Calculated properties

monoclinic C5H14ClN3 in P2_1/c; vdW-DF3-opt2; calculated Eg 4.32 eV
hexagonal Mo4AuGeC2 in P-6m2, under uniaxial strain of -1.6% in the [11-20] direction; hybrid DFT (HSE06); average volume per atom 13.3 Å3/atom